Computed values

KYS2 (R-3m), +3% uniaxial strain along [1-100]; PBE; minimum optical phonon frequency ω_min at the Γ point (imaginary modes negative): 95.93 1/cm; average electronic part of the relative permittivity: 4.759; isotropically averaged refractive index n(λ → ∞): 2.182
Ca3In (Fm-3m), -2% (001) biaxial strain; WC; volume per atom: 31 Å³ per atom
W2SSe3 (P-3m1); PBE+D3(BJ); minimum optical phonon frequency ω_min at the Γ point (imaginary modes negative): 18.25 1/cm
Pt6TeSe5 (R32); MACE-MPA-0 (machine-learned potential); minimum optical phonon frequency ω_min at the Γ point (imaginary modes negative): 21.81 1/cm
Ga2SeS (P3m1), -1.5% (0001) biaxial strain; r²SCAN+rVV10; CBM effective mass: 0.54 m₀
TiNbRuAl (F-43m); PBE; volume per atom: 16 Å³ per atom
L12-ordered Cu3Ag, -1% (001) biaxial strain; rVV10 (remark: doubtful); average vF: 8.521 10⁵ m/s
monoclinic CsHSO4; LDA; CBM effective mass: 0.51 m₀
GeSb2S4, two-dimensional crystal; rev-vdW-DF2 (remark: doubtful: the gap is so narrow that the bands may be crossed or inverted); calculated Eg: 0.1 eV
Pt4GeSi3 (Pmc21), -1% uniaxial strain along [010]; PET-OMAD-S (machine-learned potential); strain energy: 0.914 meV atom⁻¹; uniaxial tensile stress (negative in compression): -1.870 GPa
Ca3WO6 (P2_1/c), +0.8% (001) biaxial strain; PBE; CBM effective mass: 1.14 m₀
Sr2CoWS6 (Fm-3m); PET-OMat-S (machine-learned potential); volume per atom: 21 Å³ per atom
NiCu (Pmmn), -0.75% biaxial strain in the (001) plane; PW91; electronic DOS in a window of about ±0.2 eV centered on the Fermi energy: 0.960 states/eV per atom; average vF: 2.296 10⁵ m/s
MgGd2Ge2 (P4/mbm), -0.5% (100) biaxial strain; PBEsol; electronic DOS in a window of about ±0.2 eV centered on the Fermi energy: 0.335 states/eV per atom; spin polarisation near the Fermi level: -4.09 %; largest atomic spin magnetic moment: 6.822 μB; strain energy: 0.583 meV atom⁻¹; mean in-plane stress σ∥ (positive = tensile): -0.738 GPa
YCrO3 (Pnma), +2% biaxial strain in the (100) plane, other dimensions held; MACE-MPA-0+D3(BJ) (machine-learned potential) (remark: not the ground state); strain energy: 11.50 meV atom⁻¹; mean in-plane stress σ∥ (positive = tensile): 7.797 GPa
MgCd3Zn2Te6 (P3m1), -2% biaxial strain in the (0001) plane; PBE0@PBE; calculated minimum vertical band gap: 2.390 eV